Computed values

DFT-PBEsol gives Al4In3P4As3 (R3m) a harmonic average of the effective mass of holes over crystal directions of 0.205 m₀.
DFT (r2SCAN) gives Sc2KRbS4 (P-6m2) a harmonic average of the effective mass of holes over crystal directions of 0.609 m₀.
DFT-PBEsol gives Rh4Ti3HfAs4 (P-43m) a harmonic average of the effective mass of holes over crystal directions of 0.511 m₀, a G_Hill of 60.33 GPa, a Hill-averaged Young's modulus of 161.9 GPa, a maximum phonon frequency at Γ (simulation cell) of 280.2 cm^-1, an excess enthalpy over a mechanical mixture of F-43m TiRhAs and F-43m HfRhAs of 7.133 meV atom⁻¹ and a VRH Poisson's ratio of 0.342.
DFT (r2SCAN) predicts that Al3GaIn2N6 (P31m) has a harmonic average of the effective mass of holes over crystal directions of 0.541 m₀.
vdW-DF2 predicts that MgCsRbBr4 (I4mm) has a harmonic average of the effective mass of holes over crystal directions of 1.626 m₀.
LDA (VWN) predicts that LiICl2 (R-3m) (remark: doubtful) has a harmonic average of the effective mass of holes over crystal directions of 2.104 m₀.
r²SCAN+D3(BJ) gives Ca2H2BrI (P4mm) (remark: doubtful) a harmonic average of the effective mass of holes over crystal directions of 0.830 m₀.
rVV10 gives In2Sc3YN6 (P2/m) a harmonic average of the effective mass of holes over crystal directions of 0.350 m₀.